Computed values

According to r²SCAN, a neutral Fe vacancy in MnFe2Ge3 (Cmmm) (Fe-rich) has a formation enthalpy of 1.1 eV.